Computed values

Calculations on GaP cluster Ga(OH)2(H2O)-PH2, first transition state of aqueous Ga-P bond oxidation by H2O2 (6 further explicit waters, etchant at 1 mol/L, multistep oxidation; at this point: Ga-O forms) with B3LYP-D4/C-PCM yield a Ga-P distance (bond to the leaving group) of 2.327 Å, a magnitude of the imaginary frequency of 73 cm-1, a Ga-O distance (forming bond) of 2.658 Å and an angle between the forming bond and the bond to the leaving group of 79 degrees.